| Formula | System | Functional | Remark | Mixing enthalpy ΔH_mix with respect to Bi4Sb2Te9 and Bi4Sb2S9 in the same 2D structure [meV per atom] |
|---|---|---|---|---|
| Bi4Sb2Te4S5 | atomically thin sheet | LAK | doubtful: it includes the strain energy of another functional's geometry | 37.69 |
| Bi4Sb2Te7S2 | atomically thin sheet | PET-OMAD-S (machine-learned potential) | - | 17.73 |